| Compound | Space group | Case | Method | Result |
|---|---|---|---|---|
| RbZn2AsTe | P3m1 | - | HSE06 with spin-orbit coupling | valley splitting energy at the top of the valence band with the HSE06 hybrid functional 0.000 meV |
| Hf3Re | Immm | wavelength: 800, thickness: 10 | PBEsol, for the best-conducting or the mean polarisation | ħω_p of the lowest plasmon (most conductive polarisation or polarisation average) 19.41 eV |
| K3BaVS5 | P63mc | - | r2SCAN+rVV10 | calculated Kane energy EP of the lowest direct interband transition 0.00 eV |
| hexagonal antiperovskite Ba3SbN | - | - | DD-r2SCANH with spin-orbit coupling | calculated energy gap 1.5 eV |
| BaSbO2Cl | Cmcm | - | r²SCAN | ε∞ (r2SCAN) 3.83 |
| FeIr3 | P4/mmm | - | r²SCAN | volume 14 Å³/atom |
| Lu3In3SiF22 | Fm-3m | compare: mixture | LDA against the same mixture relaxed again | ΔE_LDA vs. competing-phase mixture 40 meV/atom |
| SnTaSe2 | P-6m2 | - | r2SCAN+rVV10 | volume 23 Å³/atom |